Simulation summary

Q: What does r2SCAN+rVV10 give for NaOH·2H2O in Pmm2 (remark: or more)?
A: The hole mass in the heaviest direction is 50 mₑ.